Computed values

Hf1 N6 Ti3 Zr2 (100) in C2/m, No. 12 (4.7 Å film) was studied in PBEsol, where its average nearest-neighbor distance ⟨d<sub>NN</sub>⟩ equals 2.054 Å, its height difference between the highest and lowest nuclei in the film equals 3.203 Å and its minimum distance between any two atoms equals 1.979 Å.

Within PBE+D3(BJ), a sheet of Cu1 I6 Ni2 in C2/m, No. 12 (1 layer) (remark: not the ground state) is found to have an average nearest-neighbor distance ⟨d<sub>NN</sub>⟩ of 2.696 Å, an out-of-plane distance between the outermost atoms of 3.309 Å, a cell length a of 3.835 Å and a unit cell dimension b of 20.44 Å.

Cd1 Mg1 Se10 Zn8 in Pm, No. 6 was studied in PBEsol+D3(BJ) (remark: doubtful: it includes the strain energy of another functional's geometry), where its mixing enthalpy with respect to Cm CdZn<sub>4</sub>Se<sub>5</sub> and Cm MgZn<sub>4</sub>Se<sub>5</sub> equals 0.298 meV/atom.

Within PET-OMAD-S (machine-learned potential), the (110) surface of Ba2CaMoO6 in Fm-3m (8.8 Å film) is found to have a surface formation energy of 0.97 J m⁻².

A neutral Ge-site vacancy in Ge1 Mg2 O6 Si1 in R3, No. 146 (40-atom cell) was studied in PBE, where its cell spin magnetic moment equals 4 μB and its largest atomic spin magnetic moment equals 0.458 μB.

Within r2SCAN+D3(BJ), a Te-for-Se substitution (site 4 of 4) in Ga3 In1 Se4 in P3m1, No. 156 (1 in 16) is found to have an energy of substitution of 0.56 eV.

Al1 Ga1 O4 Zn1 in Imma, No. 74 was studied in PBE+D3(BJ), where its theoretical band gap equals 3.20 eV.

Cr1 O4 Ti1 (010) in Cmmm, No. 65 (13.0 Å film) was studied in PET-OMat-S (machine-learned potential), where its surface formation energy equals 0.45 J m⁻².

Within LDA, a sheet of Hf1 S1 Te1 in P3m1, No. 156 (5 layers) is found to have an electron work function of 5.05 eV.

HfZrCN in R3m was studied in r2SCAN (remark: doubtful: it includes the strain energy of another functional's geometry), where its E<sub>form</sub> equals -1.57 eV/atom.

A neutral Ti interstitial in Se4 Sn1 Ti1 in P-3m1, No. 164 (24-atom cell, from the pure elements) was studied in PBE+D3(BJ), where its defect formation energy equals -1.87 eV.

A sheet of skippenite (Bi2Se2Te) in R-3m (3 layers) was studied in LDA, where its effective mass of electrons equals 0.08 mₑ.

A sheet of WS2 was studied in HSE06, where its electron affinity equals 3.54 eV.

A sheet of Cu1 O2 Sn1 in P4mm, No. 99 (3 layers) was studied in rev-vdW-DF2 (remark: doubtful), where its DOS near E<sub>F</sub> (about ±0.2 eV) equals 0.383 states/eV per atom.

Within LDA, an In-for-Zr substitution in Hf1 Se6 Sn1 Zr1 in P3m1, No. 156 (1 in 4) (remark: doubtful) is found to have a cell spin magnetic moment of 0.001 μB and a largest atomic spin magnetic moment of 0.000 μB.

Within PBEsol, PbFCl-type BaFI (100) (11.5 Å film) is found to have an IP of 5.15 eV.

O3-type NaCoO<sub>2</sub> (11-20) (7.3 Å film) was studied in PW91, where its theoretical band gap equals 0.00 eV.

Within PBE, CrW in Pm-3m (remark: doubtful) is found to have a density ρ of 14.13 g/cm^3, an average nearest-neighbor distance ⟨d<sub>NN</sub>⟩ of 2.621 Å, a mean interatomic distance between chromium and its 8 nearest neighbouring atoms of 2.621 Å and a mean interatomic distance between tungsten and its 8 nearest neighbouring atoms of 2.621 Å.

Within PBEsol, In1 N2 Y1 (110) in P4/mmm, No. 123 (11.9 Å film) is found to have an electron work function of 3.72 eV.

Within PBE, a (010) film of Ge1 Ni4 Si1 (about 10 Å thick (on the ordered crystal's own axes)) is found to have a DOS near E<sub>F</sub> (about ±0.2 eV) of 0.625 states/eV per atom.

A P-for-O substitution (site 1 of 4) in Nb1 O8 Ta1 Y2 in C2, No. 5 (1 in 16) was studied in r2SCAN, where its cell length a equals 7.202 Å, its unit cell dimension b equals 11.21 Å, its length of lattice vector c equals 5.152 Å, its mean shortest interatomic distance from the doping site equals 2.417 Å and its volume change per atom equals 7.074 %.

Within PBE+D3, Al1 Ga1 In1 Sb3 (100) in Imm2, No. 44 (8.9 Å film) is found to have an electron affinity of 3.95 eV.

Li3Cl2I in I4/mmm was studied in LDA (remark: doubtful: it includes the strain energy of another functional's geometry), where its E<sub>form</sub> equals -1.79 eV/atom.

Within PBEsol, Al1 La1 O6 Sc1 Y1 in I-4, No. 82 is found to have an E<sub>form</sub> of -3.49 eV/atom.